Calculated properties

At the r2SCAN+D4 level, 1T-platinum ditelluride shows a modulus of rigidity (G) of 33 GPa and an elastic modulus of 83 GPa.